| Crystal | Symmetry | Theory | Average volume per atom [Å^3/atom] |
|---|---|---|---|
| silver cadmium indium sulfide AgCd2InS4 | Cm | HSE06+D3 | 24.1 |